r2SCAN+U gives vanadium dioxide [No. 62] an electron effective mass for density of states calculations of 3.9 m0, an effective density of states in the conduction band at 300 K of 1.9e+20 per cm³, an energy difference from the first conduction band to the next with the same spin of 0.00 eV, a ΔE from CBM to opposite-spin CBM of 0.85 eV, a hole eff. mass of 2.4 m0 and a hole DOS effective mass of 4.0 m0.
DFT-r2SCAN predicts that silver(II) fluorosulfate [No. 14] has an electron effective mass for density of states calculations of 6.5 m0, an effective density of states in the conduction band at 300 K of 4.1e+20 per cm³, an energy difference from the first conduction band to the next with the same spin of 0.00 eV, a ΔE from CBM to opposite-spin CBM of 4.47 eV, a hole eff. mass of 3.5 m0 and a hole DOS effective mass of 2.6 m0.
r2SCAN+rVV10 gives K$_{3}$DyY$_{2}$S$_{6}$ [No. 12] an electron effective mass for density of states calculations of 1.4 m0, an effective density of states in the conduction band at 300 K of 4.2e+19 per cm³, an energy distance from the lowest conduction band to the next of 0.47 eV, a hole eff. mass of 0.90 m0, a hole DOS effective mass of 1.7 m0 and a N$_{v}$ at 300 K of 5.5e+19 per cm³.
DFT-r2SCAN gives sodium dimolybdate [No. 64] an electron effective mass for density of states calculations of 12 m0, an effective density of states in the conduction band at 300 K of 1.1e+21 per cm³, an energy distance from the lowest conduction band to the next of 0.00 eV, a hole eff. mass of 8.5 m0, a hole DOS effective mass of 14 m0 and a N$_{v}$ at 300 K of 1.3e+21 per cm³.
r2SCAN+rVV10 predicts that BaGdCuSe3 [Cmcm] has an electron effective mass for density of states calculations of 0.66 m0, an effective density of states in the conduction band at 300 K of 1.3e+19 per cm³, an energy difference from the first conduction band to the next with the same spin of 0.44 eV, a hole eff. mass of 0.82 m0, a hole DOS effective mass of 0.89 m0 and a N$_{v}$ at 300 K of 2.1e+19 per cm³.
r2SCAN+rVV10 gives Sr$_{4}$SnTe$_{5}$ [No. 139] an electron effective mass for density of states calculations of 0.78 m0, an effective density of states in the conduction band at 300 K of 1.7e+19 per cm³, an energy distance from the lowest conduction band to the next of 0.20 eV, a hole eff. mass of 0.17 m0, a hole DOS effective mass of 0.70 m0 and a N$_{v}$ at 300 K of 1.5e+19 per cm³.
r2SCAN+rVV10 gives C$_{14}$H$_{12}$O$_{6}$S$_{3}$ [No. 15] an electron effective mass for density of states calculations of 2.7 m0, an effective density of states in the conduction band at 300 K of 1.1e+20 per cm³, an energy distance from the lowest conduction band to the next of 0.21 eV, a hole eff. mass of 2.5 m0, a hole DOS effective mass of 5.5 m0 and a N$_{v}$ at 300 K of 3.3e+20 per cm³.
DFT-r2SCAN predicts that Sr$_{2}$YbTaO$_{6}$ [No. 14] has an electron effective mass for density of states calculations of 22 m0, an effective density of states in the conduction band at 300 K of 2.5e+21 per cm³, an energy difference from the first conduction band to the next with the same spin of 0.00 eV, a hole eff. mass of 17 m0, a hole DOS effective mass of 11 m0 and a N$_{v}$ at 300 K of 9e+20 per cm³.
DFT-r2SCAN gives calcium nitride chloride [No. 166] an electron effective mass for density of states calculations of 1.4 m0, an effective density of states in the conduction band at 300 K of 4.3e+19 per cm³, an energy distance from the lowest conduction band to the next of 1.75 eV, a hole eff. mass of 5.6 m0, a hole DOS effective mass of 22 m0 and a N$_{v}$ at 300 K of 2.6e+21 per cm³.
r2SCAN+U predicts that CaFe$_{3}$(CO$_{3}$)$_{4}$ [No. 146] has an electron effective mass for density of states calculations of 7.6 m0, an effective density of states in the conduction band at 300 K of 5.3e+20 per cm³, an energy difference from the first conduction band to the next with the same spin of 0.02 eV, a hole DOS effective mass of 27 m0, a N$_{v}$ at 300 K of 3.6e+21 per cm³ and an energy separation to the next valence band of the same spin of 0.00 eV.
r2SCAN+rVV10 predicts that 0D cesium antimony iodide has an electron effective mass for density of states calculations of 0.42 m0, an effective density of states in the conduction band at 300 K of 6.9e+18 per cm³, an energy distance from the lowest conduction band to the next of 0.00 eV, a hole eff. mass of 1.4 m0, a hole DOS effective mass of 3.9 m0 and a N$_{v}$ at 300 K of 1.9e+20 per cm³.
r2SCAN+rVV10 predicts that C7H8Cl2O4 [C2] has an electron effective mass for density of states calculations of 7.5 m0, an effective density of states in the conduction band at 300 K of 5.1e+20 per cm³, an energy distance from the lowest conduction band to the next of 0.04 eV, a hole eff. mass of 17 m0, a hole DOS effective mass of 14 m0 and a N$_{v}$ at 300 K of 1.3e+21 per cm³.
r2SCAN+rVV10 predicts that hydrogen sulfide [No. 142] has an electron effective mass for density of states calculations of 0.72 m0, an effective density of states in the conduction band at 300 K of 1.5e+19 per cm³, an energy distance from the lowest conduction band to the next of 0.53 eV, a hole eff. mass of 4.7 m0, a hole DOS effective mass of 7.9 m0 and a N$_{v}$ at 300 K of 5.5e+20 per cm³.
r2SCAN+U predicts that MnGeF$_{6}$ [No. 225] has an electron effective mass for density of states calculations of 0.56 m0, an effective density of states in the conduction band at 300 K of 1e+19 per cm³, an energy difference from the first conduction band to the next with the same spin of 1.47 eV, a hole eff. mass of 2.2 m0, a hole DOS effective mass of 3.9 m0 and a N$_{v}$ at 300 K of 1.9e+20 per cm³.
r2SCAN+U predicts that Na$_{2}$BaMn(PO$_{4}$)$_{2}$ [No. 164] has an electron effective mass for density of states calculations of 0.52 m0, an effective density of states in the conduction band at 300 K of 9.3e+18 per cm³, an energy difference from the first conduction band to the next with the same spin of 0.64 eV, a hole eff. mass of 5.8 m0, a hole DOS effective mass of 9.7 m0 and a N$_{v}$ at 300 K of 7.6e+20 per cm³.
r2SCAN+rVV10 gives SbXe$_{2}$F$_{9}$ [No. 9] an electron effective mass for density of states calculations of 2.2 m0, an effective density of states in the conduction band at 300 K of 8e+19 per cm³, an energy distance from the lowest conduction band to the next of 0.19 eV, a hole eff. mass of 29 m0, a hole DOS effective mass of 23 m0 and a N$_{v}$ at 300 K of 2.7e+21 per cm³.